According to DFT-r2SCAN, antipolar orthorhombic (Pbca) HfO2 with Y on 3.12% of the cation sites and Nb on 3.12% of the cation sites (stress-free, one quasi-random Hf30YNbO64 cell) (remark: not checked against measurements) has a relative energy with respect to the ferroelectric Pca2_1 phase of -15.6 meV per formula unit.

According to transition-state theory on r²SCAN+rVV10, (cyclopentadienyl)trimethoxohafnium adsorbed on a full inhibitor layer of aniline (bound by aniline → C6H6N* + ½ H2; 2.0 per nm²), less one molecule per cell, on bare W(110) (1.48 nm² cell, gas at 10 Pa) (remark: not checked against measurements; with estimated vibrations) has a common logarithm of the fraction of sites occupied by the intact molecule at equilibrium at 250 °C, disregarding reactions of 0.0.